Calculated properties

crystal & space group & system & method & remark & surface energy γ [J m-2] & experiment \\
\hline
RbYS2 & No. 166 & (11-20) face, 6.1 Å film & r2SCAN & - & 0.76 & - \\
KNi2Se2 & No. 139 & (100) face, 3.9 Å film & MACE-MPA-0 (machine-learned potential) & - & 0.20 & - \\
Pt2CdZn & No. 123 & (110) face, 4.1 Å film & LDA & - & 2.08 & - \\
HfTiGeSi3 & No. 5 & (100) face, 4.3 Å film & PBE & doubtful: it includes the strain energy of another functional's geometry & 1.46 & - \\
GaAl4Sb5 & No. 160 & (11-20) face, 4.3 Å film & PBEsol & - & 0.52 & - \\
corundum-type Ti2O3 & R-3c & (0001) surface, 6.9 Å film & MACE-MPA-0 (machine-learned potential) & - & 1.18 & - \\
rutile (titanium(IV) oxide) & - & (100) face, 4.6 Å film & r2SCAN & doubtful: it includes the strain energy of another functional's geometry & 0.91 & TiO2 (rutile, P42/mnm): mean surface energy 2.2 J/m² (anhydrous surface) \\
rocksalt lithium hydride & - & (110) face, 11.4 Å film & r2SCAN & - & 0.79 & - \\
Pb3STe2 & No. 139 & (100) face, 11.1 Å film & LDA & doubtful: it includes the strain energy of another functional's geometry & 0.46 & - \\
gamma-titanium monoaluminide & - & (110) face, 12.0 Å film & PBEsol & doubtful: it includes the strain energy of another functional's geometry & 1.83 & - \\
Zn5S2Se3 & No. 119 & (100) face, 4.0 Å film & PBE+D4 & doubtful: it includes the strain energy of another functional's geometry & 0.48 & - \\
Cs2BrCl & No. 166 & (11-20) face, 10.0 Å film & PBE & doubtful: it includes the strain energy of another functional's geometry & 0.16 & - \\
Li3Ag & No. 194 & (0001) face, 7.0 Å film & WC & - & 0.80 & - \\
TiRhCoAl & No. 99 & (110) face, 6.4 Å film & PBEsol & - & 1.95 & - \\
zincblende cadmium(II) selenide & No. 216 & (110) face, 6.6 Å film & LAK & doubtful: it includes the strain energy of another functional's geometry & 0.43 & - \\
Mn2Fe2Co & No. 8 & (010) face, 4.8 Å film & MACE-MPA-0 (machine-learned potential) & - & 2.58 & - \\
Ta2WSi6 & No. 21 & (001) face, 6.5 Å film & SevenNet-0 (machine-learned potential) & - & 1.68 & - \\
delta1-molybdenum mononitride & - & (11-20) face, 7.1 Å film & PBEsol & - & 2.30 & - \\
Pt2Mo-type VNi2 & Immm & (010) surface, 5.3 Å film & MACE-MPA-0 (machine-learned potential) & - & 2.87 & - \\
rhombohedral Sb & R-3m & (10-11) surface, 10.8 Å film & LDA & - & 0.44 & - \\
hexagonal close-packed nickel & - & (10-10) face, 8.5 Å film & EAM (force field) & - & 1.75 & Ni (Fm-3m): mean surface energy 2.28 J/m² (solid-vapor surface) \\
SrAgCuSi & No. 160 & (11-20) face, 6.3 Å film & PET-MAD-S 1.6 (machine-learned potential) & - & 0.92 & - \\
cubic K2PtBr6 & Fm-3m & (111) surface, 5.8 Å film & LDA & - & 0.12 & - \\
H2Cd2O2BrCl & No. 156 & (11-20) face, 9.2 Å film & SevenNet-0+D3(BJ) (machine-learned potential) & - & 0.49 & - \\
NbMo & No. 65 & (100) face, 4.8 Å film & SevenNet-0 (machine-learned potential) & - & 2.89 & - \\
boron nitride & No. 216 & (110) face, 9.0 Å film & SevenNet-0 (machine-learned potential) & - & 2.63 & - \\
orthorhombic lanthanum orthotantalate & - & (010) face, 22.0 Å film & PBEsol & - & 0.76 & - \\
tetragonal rutile tin(IV) oxide & - & (100) face, 9.7 Å film & PBE+D3(BJ) & doubtful: it includes the strain energy of another functional's geometry & 1.46 & - \\
alpha-elemental iron & - & (111) face, 8.1 Å film & PET-OMat-S (machine-learned potential) & - & 2.77 & Fe (Im-3m): mean surface energy 1.95 J/m² \\
MgHg3ZnTe5 & Imm2 & (100) surface, 4.5 Å film & PET-OMat-S (machine-learned potential) & - & 0.13 & - \\
silicon(IV) oxide & No. 9 & (010) face, 8.7 Å film & Tersoff (force field) & - & 1.64 & SiO2 (amorphous): mean surface energy 0.259 J/m² (296 K, surface in air, HF solution calorimetry) \\
Ga5P2As3 & No. 160 & (11-20) face, 5.9 Å film & r2SCAN & - & 0.82 & - \\